First-principles data

| compound | space group | system | theory | remark | surface energy [J/m²] |
|---|---|---|---|---|---|
| MgCu2 | P63/mmc | (10-10) surface | r2SCAN | - | 1.30 |
| Heusler Ni2NbGa | - | (211) surface, spin-unpolarized | r²SCAN+rVV10 | - | 2.44 |
| Mg2Pd2Ga | Immm | (112) surface | r2SCAN | - | 1.06 |
| Nb5Ga4 intermetallic | P63/mcm | (10-10) surface | r2SCAN | - | 2.03 |
| gadolinium oxytelluride | I4/mmm | (103) surface | r2SCAN | - | 0.78 |
| titanium tantalum aluminum carbide (Ti3TaAl2C2) | P3m1 | (0001) surface | r²SCAN+rVV10 | - | 2.36 |
| Sr3Ni2Ga9 | Immm | (031) surface, no spin | r²SCAN+rVV10 | - | 0.95 |
| Cu3SbTe4 | I-42m | (111) surface | r2SCAN | - | 0.30 |
| terbium selenide (Tb5Se4) | R-3m | (10-14) surface | r2SCAN | perhaps lowered by a distortion | 0.68 |
| Na4HgSe3 | Cc | (100) surface | r²SCAN+rVV10 | perhaps lowered by a distortion | 0.30 |
| Mn2FeCo | F-43m | (111) surface | r2SCAN | - | 1.96 |
| Tl2Cu2GeTe4 | Ibam | (101) surface | r2SCAN | - | 0.21 |
| CaAu3Sn2 intermetallic | Pnma | (102) surface | r2SCAN | - | 0.64 |
| La(CN2)F | Cmcm | (010) surface | r²SCAN+rVV10 | - | 0.93 |
| Er2Co2Sn | Cmmm | (061) surface | r2SCAN | - | 1.35 |
| strontium magnesium mercury selenide (SrMg8Hg3Se12) | P1 | (100) surface | r2SCAN | may be polar | 0.57 |
| MgPt5As | P4/mmm | (001) surface | r2SCAN | - | 1.16 |
| SrLa2Al2O7 | Cmcm | (010) surface | r2SCAN | - | 0.88 |
| Mg3TeSe2 | Cc | (101) surface | r²SCAN+rVV10 | - | 0.56 |
| dry ice (carbon dioxide) | - | (221) surface | r²SCAN+rVV10 | - | 0.14 |
| Ni3B | Pnma | (120) surface, no spin | PBEsol | - | 2.88 |
| Zn8GaSi7Sb16 | I-4 | (114) surface | r2SCAN | - | 0.63 |
| B33 HfPt | - | (110) surface | r2SCAN | - | 1.98 |
| tungsten molybdenum carbide (WMoC2) | Pmm2 | (011) surface | r2SCAN | - | 3.72 |
| Sc2HfN2 | R-3m | (01-15) surface | r2SCAN | - | 1.47 |
| manganese scandium oxide (Mn2ScO4) | Imma | (211) surface | r2SCAN | may be polar | 1.17 |
| Zn2Sn2AsP3 | C2 | (31-1) surface | r2SCAN | may be polar | 0.90 |
| lithium copper arsenide (LiCu2As2) | C2/m | (11-1) surface | r2SCAN | perhaps lowered by a distortion | 0.48 |
| Ca2Pt2Ga intermetallic | C2/c | (101) surface | LDA | - | 1.11 |
| scandium cobalt carbide (Sc3CoC4) | Immm | (100) surface | r²SCAN+rVV10 | - | 2.52 |
| Li2PdSb | F-43m | (331) surface | r²SCAN+rVV10 | - | 0.91 |
| dibarium silicide | Pnma | (210) surface | r²SCAN+rVV10 | - | 0.66 |